Computed values

Formula, Symmetry, Functional, Remark, Maximum local moment m_max [μB], Saturation magnetization [T], Absolute DOS spin polarization at EF [%], FM stabilisation energy against the most favourable competing order [meV per magnetic atom]
B₂CoIr, "Pmc2₁, no. 26", DFT-r2SCAN, the magnetic order is undecided, 0.24, 0.00, 0.0, 0.0